| formula | system | method | remark | largest C-N bond length inside the adsorbate [angstrom] |
|---|---|---|---|---|
| Ni(iPr-amd)2 adsorbed on Ni/Si-terminated NiSi(111) precovered with 0.6 iPr-amd per nm² | 1.54 nm² cell, iPr-amd: N,N'-diisopropylacetamidinate | rev-vdW-DF2 | the surface itself rearranges | 1.50 |